MACE-MPA-0+D3(BJ) (machine-learned potential) predicts that Ca3ZnTa4N4O8 (P-42m) (remark: doubtful: the cell and its end members may not have kept one structure) has an enthalpy of mixing ΔH_mix from the I4/mcm end members CaTaNO2 and ZnTaNO2 of 8.184 meV atom⁻¹.
DFT (PBEsol) gives Ca1 N2 O4 Ta2 Zn1 (I-42m) an enthalpy of mixing ΔH_mix from the I4/mcm end members CaTaNO2 and ZnTaNO2 of -5.006 meV atom⁻¹.